Simulation summary

crystal	case	theory	remark	mean bond length ⟨r⟩ of the stretching bonds [angstrom]
amorphous SiO₂ surface model (OH coverage = 4.1 nm⁻²)	band of the O-H stretch of weakly hydrogen-bonded OH bonded to Si (one mode per cell) at the reacting site after the step O-H* + SiMe3Cl → O-SiMe2Cl* + CH4, 1.5 nm² cell	PBEsol	one small patch, and a learned potential made the glass; the product may have lower forms	0.989